Calculated properties

orthorhombic copper aluminum telluride CuAlTe$_2$ in Pna2$_1$, orthorhombic / HSE / calculated VBM–CBM gap 2.16 eV [experiment: CuAlTe2 (I-42d): band gap 2.06 eV]
orthorhombic lutetium actinium chloride LuAcCl$_6$ in Pmma, orthorhombic / r2SCAN+rVV10 / calculated VBM–CBM gap 4.17 eV